{"formula": "As7Ga6Sc", "sg": "R3m, No. 160", "xc": "r2SCAN meta-GGA", "calculated direct band gap [eV]": 0.958}
{"formula": "CoNi4Ru3", "sg": "Cmm2, No. 35", "xc": "PET-OMat-S (machine-learned potential)", "VRH shear modulus G [GPa]": 106.4, "Hill Young's modulus EH [GPa]": 273.4, "νH": 0.284, "isotropic aggregate VP [km/s]": 5.840, "transverse elastic wave velocity in the polycrystal [km/s]": 3.205, "ΘD (elastic) [K]": 465.2}
{"formula": "Al2Co3Cu3", "sg": "Amm2, No. 38", "case": "ε_biax = +0.75% in the (001) plane", "xc": "EAM (force field)", "energy relative to the unstrained structure [meV/atom]": 0.555, "mean in-plane stress σ∥ (positive = tensile) [GPa]": 0.922}
{"formula": "Mg2PbHg2Te5", "sg": "R3m", "xc": "PET-MAD-S 1.6 (machine-learned potential)", "volume per atom [A^3/atom]": 36.9}
{"formula": "KOTl", "sg": "C2/m, No. 12", "case": "-0.8% [100] uniaxial strain", "xc": "N12", "conduction-band effective mass [m₀]": 0.41}
{"formula": "MoNbS4", "sg": "R3m, No. 160", "case": "under 1.5 GPa", "xc": "vdW-DF2", "near-Fermi-level density of states (DOS, window half-width ≈ 0.2 eV) [states/eV per atom]": 0.473}
{"formula": "NaAg3HfS4", "sg": "Imm2", "xc": "HSE06 hybrid DFT", "crystal density [g/cm^3]": 4.439, "average nearest-neighbor distance ⟨dNN⟩ [Å]": 2.499, "a [Å]": 8.566, "length of lattice vector b [Å]": 8.742, "c-axis length [Å]": 13.06}
{"formula": "BaBi2", "sg": "Cmcm, No. 63", "xc": "BLYP", "near-Fermi-level density of states (DOS, window half-width ≈ 0.2 eV) [states/eV per atom]": 0.368, "structural energy difference relative to the P21/m form [meV/atom]": 27.62}